Simulation summary

bare Ni(110), recoil ejection of Ni from the surface, kick along the outward normal to the Ni atom, which has 7 Ni-Ni bonds to the surface and is outermost, 0.68 nm² cell at 0 K by r2SCAN → average Ni-Ni bond length to the surface before the kick 2.41 Å, initial Bader charge of the Ni recoil atom 0.03 e, mean Bader charge on the bonded Ni neighbors before the kick -0.01 e